Computed values

At the PET-MAD-S 1.6 (machine-learned potential) level, Cu3S2Se2Ta (space group Cmm2, #35) ((001) biaxial strain, ε = -1%) shows an atomic volume of 21 Å^3/atom.